Simulation summary

| Formula | Symmetry | System | Theory | Remark | Result | expt. |
|---|---|---|---|---|---|---|
| ordered Fe5Sn0.5Ge0.5 | C2/m | in the unit cell of Fe10SnPb | r2SCAN | - | mean distance to the nearest neighbour 2.529 Å; mean distance from the Ge site to its 14 nearest neighbours 2.761 Å | - |
| Bi1 In1 O3 | Pna2_1 | -0.8% strain applied along the [010] axis | HSE06 | - | theoretical smallest direct gap 4.284 eV | - |
| Co1 Mg2 Zn3 | R-3m | - | HISS | - | density of states within about 0.2 eV of the Fermi level 0.413 states/eV per atom | - |
| ordered Sr0.5Ca0.5WO4 | I-4 | - | GAM | - | theoretical band gap 4.33 eV | - |
| Co4 Cu1 W1 | F-43m | - | RPA@PBEsol | doubtful: it includes the strain energy of another functional's geometry | formation energy 0.23 eV/atom | - |
| PtMn | P4/mmm | - | PBEsol | doubtful: the run may have ended in a false, metastable or unconverged electronic or spin state | lattice constant a 2.742 Å; lattice constant c 3.697 Å | a = 2.83, c = 3.665 Å (L1_0, primitive tetragonal cell) |
| Ba1 Bi2 Ga2 O7 | R32 | - | r2SCAN | - | hole mass (harmonic mean over directions) 1.372 m_e | - |
| BaSrAl2F10 | C2 | on the lattice of BaSrGa2F10 | r2SCAN | - | theoretical smallest direct gap 7.384 eV | - |
| MgCo2Pd9 | I4/mmm | - | PBEsol | - | theoretical band gap 0.00 eV | - |
| Co1 Ni1 Sb4 V2 | P-3m1 | biaxial ε_∥ = +1.5%, (0001) plane | PBEsol+DMFT | - | largest lasting moment of a d shell in the paramagnet 0.850 μB; largest instantaneous moment of a d shell 2.179 μB; mass enhancement of the quasiparticles 1.640 | - |
| B1 Fe1 | Cmcm | 120-degree spiral spin configuration | PBEsol | - | magnetic moment 0.00 μB/atom | B1 Fe1 (B1 Fe1 type, Pnma): saturation moment per atom 0.56 μB (bulk magnetic measurements) |
| Br1 Cs2 F3 Pd1 | Amm2 | biaxial ε_∥ = -2.25%, (001) plane | r2SCAN | - | volume 25.6 Å³/atom | - |